TiPdGe (titanium palladium germanide) in P-62m; DFT (LDA); D(E) averaged from about 0.4 eV below to about 0.4 eV above EF 0.634 states/eV per atom